Simulation summary

## (112̄0)-oriented MgZnPI surface (space group P3m1), 6.4 Å film
MACE-MPA-0+D3(BJ) (machine-learned potential) results
surface energy σ: 0.50 J m⁻²

## PbSi₃C₃Sn (space group Pm)
r2SCAN meta-GGA results
formation enthalpy: 0.42 eV atom⁻¹

## MoW₂O₉ (space group Cmmm)
r2SCAN meta-GGA results
remark: doubtful
mh* (harmonic average over directions): 1.876 m₀

## (010)-oriented CoPtGeSi surface (space group Pmc2₁), 6.0 Å film
DFT (PBEsol) results
work function: 4.67 eV

## (100)-oriented WMoIn₂As₂ surface (space group C2/m), 4.7 Å film
DFT (PBEsol) results
work function: 4.18 eV

## (010)-oriented ZrTiSi₄ surface (space group Amm2), 5.4 Å film
DFT (PBEsol) results
surface energy σ: 2.24 J m⁻²

## rock-salt KCl (space group Fm-3m), (110) surface, 15.8 Å film
PBE+D3(BJ)-ATM results
ionization energy: 5.79 eV
expt.: KCl (Fm-3m): ionisation energy 8.72 eV (photoelectric threshold)

## GeSiO4 (space group P-421m), (001) surface, 5.6 Å film
PET-OMat-S (machine-learned potential) results
surface energy σ: 0.75 J m⁻²

## HfZr₂TiO₈ (space group I4̄), Va_{Zr}× (8-fold site), 24-atom cell
HSE03 results
remark: doubtful: the moment doesn't fit the electron count, so bands are partly filled on this k-mesh
theoretical maximum gap around the Fermi energy: 3.113 eV
theoretical highest occupied to lowest unoccupied eigenvalue gap: 0.000 eV
total spin magnetic moment of the cell: 3 μB
maximum spin magnetic moment on a single atom: 0.516 μB

## AgAl (space group P-6m2), (11-20) surface, 7.4 Å film
DFT (PBE) results
mean nearest-neighbour distance: 2.715 Å
distance between the top and bottom atomic planes of the slab: 5.759 Å
minimum distance between any two atoms: 2.690 Å

## TaGe2, (0001) film, about 9 Å thick, with Al for the outermost Ge
DFT (PBEsol) results
remark: doubtful
density of states N(E) averaged over approximately EF ± 0.2 eV: 0.630 states/eV per atom

## Fe₃Sn, thin film exposing the (0001) face, about 8 Å thick, with Si for the outermost Sn
DFT (PBEsol) results
density of states N(E) averaged over approximately EF ± 0.2 eV: 0.762 states/eV per atom
spin polarization near the Fermi level: -28.19 %
maximum spin magnetic moment on a single atom: 2.454 μB

## (100)-oriented Pd₂GeSi surface (space group P2₁), 4.9 Å film
DFT (PBEsol) results
work function: 4.58 eV

## AlVC₂ (space group R3m), Ga_{Al}, 1 in 7
DFT (PBEsol) results
theoretical maximum gap around the Fermi energy: 0.781 eV
theoretical highest occupied to lowest unoccupied eigenvalue gap: 0.781 eV

## wurtzite AlAs (space group P63mc)
HSE06@PBE results
theoretical lowest direct bandgap: 2.490 eV
expt.: AlAs (F-43m): smallest direct gap 3.1 eV (300 K, at Gamma)

## Mo2S2SeTe (space group Cm), sheet, 2 layers
GLLB-SC results
remark: doubtful
CBM effective mass: 0.75 m₀

## (112̄0)-oriented CsCrS₂ surface (space group R3̄m), 5.5 Å film
HSE06 hybrid DFT results
maximum spin magnetic moment on a single atom: 2.998 μB

## CSi₃ (space group R3̄m), N_{C}, 1 in 8
r2SCAN meta-GGA results
lattice parameter a: 3.422 Å
c-axis length: 34.96 Å
average of the 4 shortest interatomic distances from the doping site: 2.049 Å
volume change per atom: 0.533 %

## TiMoNi4 (space group C2/m), (110) surface, 5.0 Å film
r2SCAN meta-GGA results
remark: doubtful: it includes the strain energy of another functional's geometry
surface energy σ: 2.85 J m⁻²

## Hf₅S₆Se₄ (space group P3m1)
PBE+D3(BJ) results
theoretical highest occupied to lowest unoccupied eigenvalue gap: 0.112 eV

## (0001)-oriented Mg₂Pt₃O₈ surface (space group R3̄m), 14.5 Å film
DFT (PBE) results
remark: doubtful: it includes the strain energy of another functional's geometry
surface energy σ: 0.71 J m⁻²

## (001)-oriented delta-hafnium nitride surface, 4.5 Å film
DFT (PBE) results
mean nearest-neighbour distance: 2.237 Å
distance between the top and bottom atomic planes of the slab: 2.353 Å
minimum distance between any two atoms: 2.237 Å

## PdSe₂ (palladium diselenide) (space group Pbca), Bi_{Se}, 1 in 16
rVV10 results
density of states N(E) averaged over approximately EF ± 0.4 eV: 0.568 states/eV per atom

## Pt3S2Se4 (space group C2/m), sheet, 1 layer
DFT-LDA results
ionization energy: 6.06 eV